Computed values

According to r²SCAN+rVV10, cubic LiGa (100) on top of tetragonal HfGeO4 (001) has a shortest interfacial contact distance of 1.78 Å and an interfacial dipole of -0.619 eV.
At the r²SCAN+rVV10 level, Pm-3m YbHg(110) on F-43m ZnS(110) shows a shortest interfacial contact distance of 2.78 Å and an interfacial dipole of -1.39 eV.
At the r²SCAN+rVV10 level, I41md NbP(101) on C2/m BaBiO3(10-1) shows a shortest interfacial contact distance of 1.61 Å and an interfacial dipole of 0.139 eV.
At the r²SCAN+rVV10 level, tetragonal Mo3B2 (100) on top of cubic MnO (100) shows a shortest interfacial contact distance of 1.92 Å and an interfacial dipole of 0.136 eV.
According to r²SCAN+rVV10, cubic TbAs (100) on top of hexagonal InGaO3 (11-20) has a shortest interfacial contact distance of 2.26 Å and an interfacial dipole of 0.0132 eV.
At the r²SCAN+rVV10 level, cubic NbN (100) on top of orthorhombic OsAs2 (101) shows a shortest interfacial contact distance of 2.40 Å and an interfacial dipole of -1.98 eV.
According to r²SCAN+rVV10, Fm-3m TiN(100) on Fm-3m CaSe(100) has a shortest interfacial contact distance of 3.04 Å and an interfacial dipole of 0.383 eV.
According to r²SCAN+rVV10, cubic ThSe (100) on top of tetragonal BaHfN2 (001) has a shortest interfacial contact distance of 2.51 Å and an interfacial dipole of 2.46 eV.
At the r²SCAN+rVV10 level, cubic Ag (111) on top of cubic K2Pt (110), lattice match 2 shows a shortest interfacial contact distance of 2.68 Å and an interfacial dipole of 2.19 eV.
At the r²SCAN+rVV10 level, R32 Ni3S2(10-11) on Fm-3m TbN(100) shows a shortest interfacial contact distance of 1.92 Å and an interfacial dipole of 1.38 eV.
According to r²SCAN+rVV10, rhombohedral Ni3Se2 (10-11) on top of orthorhombic RuSb2 (101) has a shortest interfacial contact distance of 2.45 Å and an interfacial dipole of 0.0184 eV.
At the r²SCAN+rVV10 level, cubic CuAu3 (111) on top of trigonal HfS2 (0001) shows a shortest interfacial contact distance of 2.54 Å and an interfacial dipole of 0.0387 eV.
At the r²SCAN+rVV10 level, cubic Ag (111) on top of cubic CaO (100) shows a shortest interfacial contact distance of 2.61 Å and an interfacial dipole of 1.66 eV.
At the r²SCAN+rVV10 level, monoclinic Lu2WO6 (100) on top of rhombohedral InF3 (01-12), lattice match 2 shows a shortest interfacial contact distance of 2.03 Å and an interfacial dipole of -1.99 eV.
At the r²SCAN+rVV10 level, trigonal PtSe2 (0001) on top of rhombohedral InSe (0001) shows a shortest interfacial contact distance of 3.56 Å and an interfacial dipole of 0.0124 eV.
At the r²SCAN+rVV10 level, 6H SiC (10-10) on top of tetragonal CuAlS2 (101) shows a shortest interfacial contact distance of 1.87 Å and an interfacial dipole of -0.0864 eV.
According to r²SCAN+rVV10, cubic SrHg (111) on top of trigonal AlAsO4 (0001) has a shortest interfacial contact distance of 2.31 Å.
According to r²SCAN+rVV10, TiSi2 (010) (Cmcm) on top of tetragonal BaAl2Te4 (100), lattice match 2 has a shortest interfacial contact distance of 2.69 Å and an interfacial dipole of -0.670 eV.
According to r²SCAN+rVV10, W (111) (Pm-3n) on top of triclinic Fe3Al2Si3 (001) has a shortest interfacial contact distance of 2.27 Å and an interfacial dipole of 0.0417 eV.
According to r²SCAN+rVV10, cubic Nb (110) on top of cubic AlSb (110) has a shortest interfacial contact distance of 2.68 Å and an interfacial dipole of 0.288 eV.
At the r²SCAN+rVV10 level, tetragonal In (110) on top of orthorhombic InI (010) shows a shortest interfacial contact distance of 3.47 Å and an interfacial dipole of -0.0611 eV.
According to r²SCAN+rVV10, Fm-3m Pd(100) on Fm-3m ScN(100) has a shortest interfacial contact distance of 2.13 Å and an interfacial dipole of 1.53 eV.
According to r²SCAN+rVV10, trigonal Sb2Te (0001) on top of cubic ZnTe (111)A, lattice match 2 has a shortest interfacial contact distance of 2.85 Å.
According to r²SCAN+rVV10, cubic Co2MnSi (110) on top of cubic KH (110) has a shortest interfacial contact distance of 1.74 Å and an interfacial dipole of 4.47 eV.